Simulation summary

Crystal  System  Functional  Remark  Minimum non-bonding H···H separation, adsorbate to surface [Å]
RuCp2 adsorbed on AlN(10-10), with one OH on each top Al and one H on each top N  intact molecule, surface coverage 1.08 nm^-2  r2SCAN+rVV10  the surface is metastable, as it has a lower form  2.06